Calculated properties

[B3LYP-D4/C-PCM] reaction intermediate for cleavage of the Sc–N bond in ScF2(H2O)-NHSc(OH)2(H2O) (ScN cluster model) by HF in aqueous solution, 3 further explicit waters, etchant at 1 mol/L, a path on which the metal first binds the new group; at this point: with the bond whole and a new group other than water on the metal: Sc-N distance (bond to the leaving group) = 2.207 Å
[B3LYP-D4/C-PCM] intermediate in the aqueous cleavage of the Sc-N bond of Sc(OH)F(H2O)-NHSc(OH)2(H2O) (a cluster model of ScN) by H2O2 (keeping its O-O bond), 3 further explicit waters, etchant at 1 mol/L, a path on which the metal first binds the new group; at this point: with the bond whole and a new group other than water on the metal: Sc-N distance (bond to the leaving group) = 2.197 Å